Task: estimate the PBEsol on HSE06 geometries result for the (Al_Zr–Ga_Zr) defect complex in monoclinic ZrO2 (P21/c, no. 14) (charge -1, spin 1/2, about C1 symmetry, nucleus: O with 1 Al at 1.94 Å and 1 Zr at 2.23 Å, with the most spin) (remark: this charge is never the stable one).
Answer: isotropic ¹⁷O hyperfine coupling a -27.0 MHz, axial ¹⁷O hyperfine coupling b (A∥ = a + 2b) -96.9 MHz, quadrupole coupling eQVzz/h of ¹⁷O -10.4 MHz and net spin on the atom (in its Voronoi cell) 0.649 electrons

Q: What does r²SCAN give for an O atom (bonded to 4 Zn at 1.97 to 2.04 Å) in amorphous In-Zn-O with In:Zn = 1:5 (defect-free, quenched sample 4) (remark: such values missed their lab check; a learned potential made the glass)?
A: The quadrupole coupling C_Q of ¹⁷O is 3.30 MHz and the field-gradient asymmetry η is 0.40.

Q: What does r2SCAN on r2SCAN+rVV10 geometries give for a Ta atom (bonded to 5 F, and to 2 O of the surface) of intact adsorbed TaF5 on amorphous HfO2 with 6.7 OH per nm² (coverage 0.84 per nm²) (remark: one small patch, and a learned potential made the glass)?
A: The Bader charge of Ta (ground state) is 3.12 e.

Task: estimate the GGA-PBEsol result for (Mg, Ti) co-doped layered hexagonal AlN with 16.7% Mg and 16.7% Ti on the cation sites, layers held flat (clamped to the wurtzite phase's (0001) plane at +3% biaxial strain, one quasi-random Al32Mg8Ti8N48 cell) (remark: not checked against measurements).
Answer: lattice constant a 3.289 Å and lattice constant c 4.276 Å

Task: estimate the optB88-vdW//rev-vdW-DF2 result for CH3 on the Si-terminated (111) surface of CoSi2 precovered with 9.9 Cl/nm² (1.12 nm² cell) (remark: the same calculation in rev-vdW-DF2 missed its lab check on clean surfaces; the surface itself rearranges; the layer rearranges into a higher form than its reference, and a lower one may exist; an adsorbed state may be short-lived; the layer has a lower arrangement that the search missed; may include a further rebuilding of the surface).
Answer: adsorption energy (negative if bound) -1.62 eV and change in adsorption energy from the clean surface (positive if weaker) 0.70 eV

Task: estimate the LAK on r2SCAN geometries result for an O atom (bonded to 1 In and 2 Ga; 2.93 Å from the defect) at an O vacancy holding two H (charge +2; as one H on metal and a hydroxyl; the missing O was bonded to 1 In and 2 Ga; nearest metals Ga at 1.9 Å, In at 2.2 Å, Ga at 2.5 Å, Ga at 2.8 Å and Ga at 3.6 Å) in amorphous In-Ga-O with In:Ga = 1:2 (remark: such values missed their lab check; a learned potential made the glass).
Answer: quadrupole coupling C_Q of ¹⁷O 4.73 MHz

Task: estimate the harmonic transition-state theory on RPBE//rev-vdW-DF2 result for the reaction Rh(hfac)(CO)2* → Rh(hfac)(CO)* + CO* on Rh(211) precovered with 5.6 CH3 per nm² (1.78 nm² cell, hfac: hexafluoroacetylacetonate) (remark: may be too fast, as any rise to the separated fragments isn't counted; the reactant is unbound in this method, so this means little).
Answer: log10 of the forward rate constant in s⁻¹ (200 °C) 7.8, log10 of the forward rate constant in s⁻¹ (300 °C) 8.5 and log10 of the forward rate constant in s⁻¹ (400 °C) 8.9

Task: estimate the r²SCAN result for the (C_Si–P_Si) defect complex in 4H-SiC (P63mc, no. 186) (4H polytype, charge -1, on the Si site with 4 C at 1.88 to 1.89 Å) (remark: such values missed their lab check).
Answer: initial-state C 1s binding-energy shift from the perfect crystal (one atom 1.5 Å from the defect's centre) -1.25 eV, initial-state C 1s binding-energy shift from the perfect crystal (one atom 1.9 Å from the defect's centre) 1.32 eV, initial-state C 1s binding-energy shift from the perfect crystal (mean over 2 atoms 2.1 Å from the defect's centre) 0.12 eV, initial-state C 1s binding-energy shift from the perfect crystal (mean over 2 atoms 2.5 Å from the defect's centre) 0.36 eV, initial-state Si 2p binding-energy shift from the perfect crystal (mean over 2 atoms 2.8 Å from the defect's centre) -0.65 eV and initial-state C 1s binding-energy shift from the perfect crystal (one atom 2.9 Å from the defect's centre) 0.10 eV

Task: estimate the r²SCAN result for an Sn atom dissolved interstitially in amorphous Pd80Si20 (relaxed from the largest voids, mean over sites) (remark: not checked against measurements; a learned potential made the glass).
Answer: solution energy (against bulk Sn) -0.62 eV and solution energy at the easiest hop's saddle (against bulk Sn) 0.37 eV

Q: What does PBEsol on r2SCAN+rVV10 geometries give for the Ru/o-HfO2/Ru stack in short circuit ((111)-oriented Pca2_1 film, (0001)-oriented metal) (6 cation planes thick, hcp Ru strained to fit the film, abrupt single-domain model, polarization counted from cubic fluorite, with 1/2 O removed for each outermost cation at its top interface, polarized away from the top interface) (remark: not checked against measurements)?
A: The out-of-plane electric field in the film (negative if it opposes the polarization) is 2.4 MV/cm.

Task: estimate the HSE result for Al on Sn's site next to N on O's site in rutile SnO2 (P42/mnm) (charge -1, spin 1/2, about C2v symmetry, nucleus: Sn with 6 O at 2.04 to 2.07 Å, 4.78 Å from the atom with the most spin) (remark: the isotropic part lacks core polarization).
Answer: principal ¹¹⁹Sn hyperfine value (smallest in size) 30.8 MHz, principal ¹¹⁹Sn hyperfine value (middle in size) 30.9 MHz and principal ¹¹⁹Sn hyperfine value (largest in size) 33.2 MHz

Q: What does r²SCAN give for an O atom (bonded to 1 In and 2 Ga; 2.54 Å from the defect) at an O vacancy (charge +2; the missing O was bonded to 1 In, 2 Ga and 1 Zn; nearest metals In at 2.1 Å, Zn at 2.3 Å, Ga at 2.4 Å, Ga at 2.4 Å and In at 2.8 Å) in amorphous In-Ga-Zn-O (In:Ga:Zn = 1:3:2) (remark: not checked against measurements; a learned potential made the glass; without the cell's charged background, about 0.2 eV higher per unit of positive charge; with the core hole its sign may differ)?
A: The initial-state O 1s binding-energy shift (relative to its element's mean in the defect-free film) is 0.19 eV and the initial-state O 1s binding-energy shift (relative to the same atom without the defect) is 0.44 eV.

Q: What does harmonic transition-state theory on r2SCAN+rVV10//rev-vdW-DF2 give for RuOF4* dissociation to RuF4* + O* on B/Ru(0001) with 23.6 B atoms/nm² (1.02 nm² cell) (remark: the same calculation in rev-vdW-DF2 missed its lab check on clean surfaces' barriers; it may split as it lands; the layer has a lower arrangement that the search missed; the surface itself rearranges; the layer rearranges into a higher form than its reference, and a lower one may exist; the search may have missed a lower arrangement of the layer; may be too fast, as any rise to the separated fragments isn't counted; further bonds break past the saddle)?
A: The log10 of the forward rate constant in s⁻¹ (200 °C) is 9.8, the log10 of the forward rate constant in s⁻¹ (300 °C) is 10.3 and the log10 of the forward rate constant in s⁻¹ (400 °C) is 10.6.

Q: What does PBE0-D3(BJ) on r2SCAN+rVV10 geometries give for one Ne atom in amorphous Sc2O3 (at one cell's bottleneck, in a ring of 3 Sc and 3 O atoms, centred 1.8 Å from the nearest atom of the undisturbed glass, closest contact Ne to O 2.15 Å) (remark: not checked against measurements; a learned potential made the glass)?
A: The barrier to permeation (highest point of the easiest path through the glass, relative to the free gas) is 3.03 eV and the barrier to diffusion (highest point of the easiest path through the glass, relative to the lowest site) is 1.84 eV.

Q: What does harmonic transition-state theory on r2SCAN+rVV10//rev-vdW-DF2 give for the reaction MoHCp(CO)3* → MoHCp(CO)2* + CO* on Mo(110) precovered with 1.7 (Cp) per nm² (1.75 nm² cell) (remark: the same calculation in rev-vdW-DF2 missed its lab check on clean surfaces' barriers; an adsorbed state may be short-lived; it may split as it lands; an earlier saddle may be higher; may be too fast, as any rise to the separated fragments isn't counted)?
A: The log10 of the forward rate constant in s⁻¹ (200 °C) is 12.7, the log10 of the forward rate constant in s⁻¹ (300 °C) is 12.8 and the log10 of the forward rate constant in s⁻¹ (400 °C) is 12.8.

Q: What does r2SCAN with a full core hole give for an O atom (of a hydroxyl; neighbours Zn at 2.10 Å (which has 4 O), In at 2.24 Å (6 O), In at 2.30 Å (6 O); H at 0.984 Å; 0.98 Å from the defect) at interstitial H (charge +1; as a hydroxyl; nearest metals Zn at 2.4 Å, Zn at 2.4 Å, In at 2.5 Å, In at 2.6 Å and In at 2.7 Å) in amorphous In-Ga-Zn oxide (In:Ga:Zn = 2:1:3) (remark: such values missed their lab check; a learned potential made the glass)?
A: The shift of the onset of the O K-edge absorption (relative to the same atom without the defect) is 1.88 eV and the shift of the centroid of the O K-edge absorption (relative to the same atom without the defect) is 0.88 eV.

Task: estimate the r²SCAN result for an O atom (bonded to 2 Ga and 1 Zn; to 2 Ga and 2 Zn without the defect; 3.72 Å from the defect) at an O vacancy (charge +2; the missing O was bonded to 2 Ga and 1 Zn; nearest metals Zn at 2.4 Å, Ga at 2.5 Å, Ga at 2.8 Å, Ga at 2.9 Å and Zn at 3.3 Å) in amorphous Ga-Zn-O with Ga:Zn = 2:1 (remark: not checked against measurements; a learned potential made the glass; without the cell's charged background, about 0.2 eV higher per unit of positive charge; with the core hole its sign may differ).
Answer: initial-state O 1s binding-energy shift (relative to its element's mean in the defect-free film) 0.67 eV and initial-state O 1s binding-energy shift (relative to the same atom without the defect) 0.39 eV

Q: What does RPBE give for diffusion of the pair of substitutional S and a vacancy on Ni sites along the coincidence interface of NiAl(110) with Ta-terminated WC-type TaN(0001) (matched at 13:20 surface cells, rotated by 16.1°, TaN strained by 1.5% and -0.6%) (remark: the same calculation in r2SCAN missed its lab check; an idealized interface; a path might leave an antisite behind; a lower path may exist)?
A: The migration barrier (along [001]) is 3.51 eV, the migration barrier (along [1-10]) is 3.51 eV, the migration barrier in the easiest direction minus the bulk's is 1.03 eV and the migration barrier in the easiest direction minus the bulk's, plus the segregation energy is -1.30 eV.

Task: estimate the r2SCAN ΔSCF result for the (B_Mg–F_O) defect complex in rock-salt MgO (charge 0, atom: F with 3 Mg at 1.86 to 1.98 Å, part of the defect) (remark: such values missed their lab check, which had only other elements).
Answer: core-level F 1s binding-energy shift (relative to F on O's site at charge +1) -2.05 eV, initial-state part of the F 1s shift (relative to F on O's site at charge +1) -2.25 eV and final-state (screening) part of the F 1s shift (relative to F on O's site at charge +1) 0.20 eV

Task: estimate the HSE result for an O dangling bond (backed by one Ge) with F in place of the O near the interface of GeO2 on Ge(001) (5.0 Å into the amorphous GeO2 from interface 2) (remark: one site in one model; shallow levels aren't counted).
Answer: stable charge across the gap of Ge 0.00 e

Q: What does harmonic transition-state theory on rev-vdW-DF2 give for the reaction NiCp(NO)* + H* → Ni(NO)* + CpH* on Ni-terminated δ-Ni2Si(100) (axes b < a < c) precovered with 7.6 H per nm² (1.05 nm² cell) (remark: this method missed its lab check on clean surfaces' barriers; the layer rearranges into a higher form than its reference, and a lower one may exist; the surface itself rearranges; the barrier may be too low, as DFT didn't follow the whole path; DFT didn't follow the whole path; may be too fast, as any rise to the separated fragments isn't counted)?
A: The log10 of the forward rate constant in s⁻¹ (200 °C, per site at unit coverages) is 4.8, the log10 of the forward rate constant in s⁻¹ (300 °C, per site at unit coverages) is 6.2 and the log10 of the forward rate constant in s⁻¹ (400 °C, per site at unit coverages) is 7.2.

Q: What does r2SCAN-D4/SMD//B3LYP-D4 give for the aqueous oxidation of the Si-Sb bond of SiF3-SbH2 (a cluster model of antimony-doped silicon) by peracetic acid (3 further explicit waters, etchant at 1 mol/L, multistep oxidation) (remark: this method missed its lab check)?
A: The Gibbs energy of the reactant complex relative to the separated reactants (25 °C) is 28.6 kJ/mol, the Gibbs energy of the first transition state relative to the separated reactants (Si-O forms and H transfer, 25 °C) is 32.4 kJ/mol, the Gibbs energy of the intermediate relative to the separated reactants (adduct, 25 °C) is 12.8 kJ/mol, the Gibbs energy of the second transition state relative to the separated reactants (Si-O forms, Sb-O forms, Si-Sb breaks, O-O breaks and H transfer, 25 °C) is 0.4 kJ/mol and the Gibbs energy of the product complex relative to the separated reactants (25 °C) is -407.9 kJ/mol.

Task: estimate the binary-encounter-Bethe (BEB) theory on G0W0 levels//ωB97X-D3(BJ) result for gaseous BCl3(NH3) (name: amminetrichloroboron) (remark: this method missed its lab check).
Answer: peak total electron-impact ionization cross section 15.6 Å²

Task: estimate the r2SCAN+rVV10 on rescaled r2SCAN geometries result for F_i in Nb (Im-3m, no. 229) (most stable site, F next to 6 Nb, F taken from HF with release of H2) (remark: not checked against measurements).
Answer: solution energy (without zero-point energy) 0.41 eV and solution energy (with zero-point energy from r2SCAN) 0.36 eV

Q: What does HSE06 ΔSCF on r2SCAN geometries give for a Zn atom (neighbours O at 1.92, 2.12 and 2.13 Å; H at 1.72 Å; nearest metal Zn at 2.97 Å; 1.72 Å from the defect) at an O vacancy with one H 4.3 Å away (charge -1; as H on metal; the missing O was bonded to 2 In and 2 Zn; the metals nearest to the vacant site are In at 1.7 Å, Zn at 1.9 Å, Zn at 2.0 Å, Zn at 2.6 Å and Zn at 3.3 Å) in amorphous In-Ga-Zn-O (In:Ga:Zn = 1:1:2) (remark: not checked against measurements; a learned potential made the glass; it may ionize in a larger cell; metals trap two of the electrons, and in HSE06 such forms are almost never as stable as charge +1; includes a lasting rearrangement of the glass; without the cell's charged background, about 0.2 eV higher per unit of positive charge)?
A: The core-level Zn 2p binding-energy shift (relative to its element's mean in the defect-free film) is -0.16 eV.

Task: estimate the rev-vdW-DF2//r2SCAN+rVV10 result for the reaction O-H* + SiHMe3 → O-SiMe3* + H2 (first ligand exchange) on hydroxylated α-Al2O3(0001), with 15.3 bridging OH per nm² (1.37 nm² cell) (remark: r2SCAN+rVV10 missed its lab check on barriers).
Answer: activation barrier (from the adsorbed state) 1.66 eV, transition-state energy (relative to the separated reactants) 1.23 eV, reverse barrier (from the adsorbed products) 0.93 eV and overall barrier (largest rise from any state to a later one, desorption included) 1.66 eV

Task: estimate the HISS result for O interstitial near the amorphous HfO2/amorphous InGa3Zn2O8 interface (4.1 Å into the amorphous HfO2 from interface 2, bonded to 2 Hf + 1 O at charge 0, bonded to 5 Hf at charge -2, Fermi level at the VBM of amorphous InGa3Zn2O8, against O2 molecules) (remark: one site in one model; its depth differs with its charge; not checked against measurements).
Answer: formation energy (charge -1) 3.98 eV

Q: What does HSE06 on r2SCAN geometries give for a Zn atom (bonded to 5 O; 3.47 Å from the defect) at an O vacancy holding one H (charge +1; as H on metal; the missing O was bonded to 2 Ga and 1 Zn; nearest metals Zn at 1.9 Å, Ga at 2.0 Å, Ga at 3.1 Å, Zn at 3.3 Å and Zn at 3.5 Å) in amorphous Ga-Zn-O with Ga:Zn = 1:1 (remark: such values missed their lab check; a learned potential made the glass)?
A: The quadrupole coupling C_Q of ⁶⁷Zn is 13.4 MHz.

Q: What does LAK ΔSCF on r2SCAN geometries give for a Zn atom (neighbours O at 1.90, 1.96, 1.98 and 1.98 Å; nearest metal In at 3.06 Å; 2.43 Å from the defect) at interstitial H (charge +1; as a hydroxyl; nearest metals Zn at 2.4 Å, Zn at 2.4 Å, In at 2.6 Å, Ga at 2.7 Å and In at 2.9 Å) in amorphous In-Ga-Zn-O (In:Ga:Zn = 5:1:6) (remark: not checked against measurements; a learned potential made the glass; without the cell's charged background, about 0.2 eV higher per unit of positive charge)?
A: The core-level Zn 2p binding-energy shift (relative to its element's mean in the defect-free film) is 0.29 eV.

Q: What does r²SCAN give for P substituting for Co at the coincidence interface of Si-terminated CoSi2(111) with N-terminated wurtzite AlN(000-1) (one solute atom per 1.10 nm², matched at 9:13 surface cells, rotated by 13.9°, AlN strained by 0.7% and 0.7%) (remark: not checked against measurements; an idealized interface, with no sites tried inside the AlN; the conductor would break within itself first)?
A: The free-surface segregation energy from a substitutional site in bulk CoSi2 (negative if bound) (solute on the CoSi2 fracture surface) is -1.78 eV.

Task: estimate the r²SCAN result for an O atom (bonded to 1 In and 2 Ga; 3.32 Å from the defect) at interstitial H (charge -1; as a hydroxyl; nearest metals Ga at 2.6 Å, In at 2.7 Å, In at 2.7 Å, In at 2.8 Å and Ga at 3.0 Å) in amorphous In-Ga-O with In:Ga = 2:1 (remark: not checked against measurements; a learned potential made the glass; it may ionize in a larger cell; metals trap two of the electrons, and in HSE06 such forms are almost never as stable as charge +1; without the cell's charged background, about 0.2 eV higher per unit of positive charge; with the core hole its sign may differ).
Answer: initial-state O 1s binding-energy shift (relative to its element's mean in the defect-free film) -0.21 eV and initial-state O 1s binding-energy shift (relative to the same atom without the defect) 0.37 eV

Task: estimate the r2SCAN+rVV10 result for SiHMe3 adsorbed on bare hexagonal La2O3(0001) (coverage 0.83 per nm², intact) (remark: at best metastable, as a reacted form is lower in r2SCAN+rVV10).
Answer: shortest bond from adsorbate H to surface La 2.68 Å